According to DFT (PBEsol), a two-dimensional structure of ScInNb2S4Se4 (+4% biaxial strain in its plane) (remark: doubtful) has an E_vac − E_CBM of 5.5 eV.